Computed values

Task: estimate the LDA result for the (100) face of Ca-Mg-Cu compound CaMg₂Cu₄ [I4/mmm, no. 139] (film 6.6 angstroms in thickness).
Answer: vacuum work function 4.36 eV

Q: What does r2SCAN give for the (110) surface of Ti5WCo4 [P4/mmm] (6.4 Å film)?
A: The vacuum work function is 4.38 eV.

Task: estimate the vdW-DF3-opt2 result for the (100) Ge1 Ir2 La1 Si1 surface [I4mm, no. 107] (film 16.5 angstroms in thickness).
Answer: vacuum work function 4.33 eV

Task: estimate the HSE06 result for the (001) surface of Mg5In6Al [Immm] (6.8 Å film).
Answer: vacuum work function 3.98 eV

Q: What does WC give for the (101̄0) face of Ca₃PdGa₃Ge₂ (calcium palladium gallium germanide) [P6̄2m, no. 189] (film 6.0 angstroms in thickness)?
A: The vacuum work function is 3.34 eV.

Q: What does HSE06 give for the (100) face of Mn-Hg compound Mn₂Hg₅ [P4/mbm, no. 127] (film 14.6 angstroms in thickness)?
A: The vacuum work function is 4.07 eV.

Task: estimate the HSE06 result for the (001) surface of Ca4IrZn [C2/c] (8.2 Å film).
Answer: vacuum work function 2.91 eV

Q: What does r2SCAN+SOC give for the (100) face of Pd₇GaAs₂ (palladium gallium arsenide) [I4/mmm, no. 139] (film 7.9 angstroms in thickness)?
A: The vacuum work function is 4.61 eV.

Q: What does HISS give for the (100) face of PtTe₅ (platinum telluride) [P2/m, no. 10] (film 10.2 angstroms in thickness)?
A: The vacuum work function is 5.16 eV.

Task: estimate the PBEsol result for the (010) C1 Ge4 Si5 surface [Cm, no. 8] (film 5.6 angstroms in thickness) (remark: doubtful).
Answer: vacuum work function 4.90 eV

Q: What does vdW-DF-cx give for the (001) S1 Sb1 Sc2 surface [Pnma, no. 62] (film 19.6 angstroms in thickness)?
A: The vacuum work function is 1.57 eV.

Task: estimate the PBEsol result for a (100) film of Y2RhSi2 (about 13 Å thick (on the ordered crystal's own axes), with Sc for the outermost Y).
Answer: vacuum work function 3.80 eV

Task: estimate the HSE06 result for the (110) surface of YSc4 [I4/m] (20.7 Å film).
Answer: vacuum work function 3.09 eV

Q: What does PBEsol give for the S_{P}× defect in a sheet of Al1 P1 S1 Si1 (calculated in a cell of 48 atoms) (remark: doubtful)?
A: The vacuum work function is 4.36 eV.

Task: estimate the HSE06 result for the (11-20) surface of dhcp FeH [P63/mmc] (5.2 Å film).
Answer: vacuum work function 3.50 eV

Task: estimate the r2SCAN result for a film, in (110) orientation, of Ti-Ta-Mn-Ir compound TiTaMnIr (roughly 9 Å in thickness, outermost Ir sites occupied by Co) (remark: doubtful).
Answer: vacuum work function 4.28 eV

Q: What does LDA give for the (110) surface of MoRuAl [I4mm] (10.4 Å film)?
A: The vacuum work function is 4.84 eV.

Q: What does PBEsol give for the (110) surface of TiIrCuAl [F-43m] (8.5 Å film)?
A: The vacuum work function is 4.40 eV.

Q: What does PBEsol give for a film, in (101̄1) orientation, of Co-Ni-Al compound CoNi₂Al₂ (thickness ≈ 9 Å, indices referred to the ordered cell, Si substituted for the outermost Al)?
A: The vacuum work function is 4.68 eV.

Q: What does HSE06 give for the (110) face of Ta-V-Mo compound Ta₅VMo₄ [P4/mmm, no. 123] (film 6.8 angstroms in thickness)?
A: The vacuum work function is 4.87 eV.

Task: estimate the SOGGA result for the (101) surface of Ti2Ni2Ga [P4/mbm] (9.6 Å film).
Answer: vacuum work function 3.63 eV

Task: estimate the PBEsol result for the (112̄0) face of TaMoN (tantalum molybdenum nitride) [R3m, no. 160] (film 7.4 angstroms in thickness).
Answer: vacuum work function 4.01 eV

Q: What does HSE06 give for the (100) surface of LaTiAlGe2 [I-4m2] (10.2 Å film) (remark: doubtful: this k-mesh is coarse for a metal)?
A: The vacuum work function is 4.06 eV.

Task: estimate the optB88-vdW result for a film, in (101̄0) orientation, of Mg-Y-Zn-Al compound Mg₃Y₃Zn₂Al (thickness ≈ 13 Å, indices referred to the ordered cell, La substituted for the outermost Y) (remark: doubtful: the cells may differ in a second way, such as a distortion that only some of them made, so their differences needn't come from the stated change).
Answer: vacuum work function 2.88 eV